Calculated properties

When tetragonal Ru2TaO6 (space group P42/mnm, no. 136) is calculated with r2SCAN meta-GGA, the stabilisation of the most favourable collinear or non-collinear magnetic structure with respect to FM is 61 meV per magnetic atom. When monoclinic Ni16CoSi7O32 (space group Cm, no. 8) is calculated with r²SCAN+U, the stabilisation of the most favourable collinear or non-collinear magnetic structure with respect to FM is 26 meV per magnetic atom.